Calculated properties

rev-vdW-DF2 run on FePtSi (P63/mmc) finished: near-Fermi-level density of states (DOS, window half-width ≈ 0.2 eV) = 0.924 states/eV per atom, degree of spin polarisation around E_F = -63.16 %, maximum atom-resolved spin moment = 2.393 Bohr magnetons
optPBE-vdW run on inverse Heusler Fe2CoSi finished: near-Fermi-level density of states (DOS, window half-width ≈ 0.2 eV) = 0.407 states/eV per atom, mean magnitude of the group velocity on the Fermi surface = 4.087 10⁵ m/s, degree of spin polarisation around E_F = 50.57 %, arithmetic mean of the Voigt and Reuss shear moduli = 89.36 GPa, Hill-averaged Young's modulus = 235.4 GPa, elastic stiffness coefficient c11 = 281.9 GPa
DFT (r2SCAN) run on Pb2HgSSe2 (No. 107) finished: near-Fermi-level density of states (DOS, window half-width ≈ 0.2 eV) = 0.127 states/eV per atom
DFT (r2SCAN) run on Fe6SiN2 (No. 162), 15 GPa finished: near-Fermi-level density of states (DOS, window half-width ≈ 0.2 eV) = 0.661 states/eV per atom, degree of spin polarisation around E_F = -24.75 %, maximum atom-resolved spin moment = 1.972 Bohr magnetons
DFT (r2SCAN) run on Ti2TaAl3 (No. 65) finished: near-Fermi-level density of states (DOS, window half-width ≈ 0.2 eV) = 0.597 states/eV per atom
DFT (PBEsol) run on MoIr3 (P63/mmc), -0.5% biaxial strain in the (0001) plane (remark: doubtful: the average over energy may be far from the value at the Fermi level itself, and can even change the other way) finished: near-Fermi-level density of states (DOS, window half-width ≈ 0.2 eV) = 0.576 states/eV per atom
r2SCAN-L run on PtAg3 (No. 221) finished: near-Fermi-level density of states (DOS, window half-width ≈ 0.2 eV) = 0.263 states/eV per atom, mean magnitude of the group velocity on the Fermi surface = 9.138 10⁵ m/s
DFT (r2SCAN) run on Zr3NiO (No. 63), +1% uniaxial deformation along [100], cell otherwise fixed finished: near-Fermi-level density of states (DOS, window half-width ≈ 0.2 eV) = 0.674 states/eV per atom, E_strain = 1.339 meV atom⁻¹, uniaxial stress (+ tensile, − compressive) = 2.771 GPa
mBEEF run on RhAl2Cu2 (P4/m), -0.5% biaxial strain in the (001) plane (remark: doubtful: it relaxed to a cell whose proportions differ from the given one's by over 8%) finished: near-Fermi-level density of states (DOS, window half-width ≈ 0.2 eV) = 0.336 states/eV per atom, E_strain = 4.892 meV atom⁻¹, average in-plane normal stress (+ tensile, − compressive) = -1.604 GPa
r2SCAN+rVV10 run on YCuZnAl2 (No. 107) finished: near-Fermi-level density of states (DOS, window half-width ≈ 0.2 eV) = 0.347 states/eV per atom
hybrid DFT (HSE06) run on Ba2FePbS6 (No. 123) finished: near-Fermi-level density of states (DOS, window half-width ≈ 0.2 eV) = 0.237 states/eV per atom, degree of spin polarisation around E_F = 6.10 %, maximum atom-resolved spin moment = 3.578 Bohr magnetons
DFT (PBEsol) run on ordered W0.5Mo0.5Co (No. 123) finished: near-Fermi-level density of states (DOS, window half-width ≈ 0.2 eV) = 0.662 states/eV per atom, mean magnitude of the group velocity on the Fermi surface = 4.721 10⁵ m/s, arithmetic mean of the Voigt and Reuss shear moduli = 136.9 GPa, Hill-averaged Young's modulus = 355.6 GPa, elastic stiffness coefficient c11 = 578.7 GPa, elastic stiffness coefficient c12 = 124.6 GPa
DFT-LDA run on Y2BiO2 (No. 139), [100] axis strained uniaxially by +2.4% finished: near-Fermi-level density of states (DOS, window half-width ≈ 0.2 eV) = 0.120 states/eV per atom, uniaxial stress (+ tensile, − compressive) = 2.126 GPa
rev-vdW-DF2 run on Ge2Cd2SeTe3 (No. 156) finished: near-Fermi-level density of states (DOS, window half-width ≈ 0.2 eV) = 0.232 states/eV per atom
SCAN run on Ta2Se5 (Cmmm) finished: near-Fermi-level density of states (DOS, window half-width ≈ 0.2 eV) = 0.573 states/eV per atom
hybrid DFT (HSE06) run on Cu2HgPbS2Te2 (No. 42), constrained to the Cu2HgGeS2Te2 lattice finished: near-Fermi-level density of states (DOS, window half-width ≈ 0.2 eV) = 0.062 states/eV per atom